Computed values

crystal; symmetry; system; method; surface energy [J/m²]
CoNi₅; P2/m; (001) facet, 12.0 Å film; MACE-MPA-0 (machine-learned potential); 2.13
MgMo₄Ir₅; P4/mmm; (110) facet, 7.8 Å film; r2SCAN; 3.07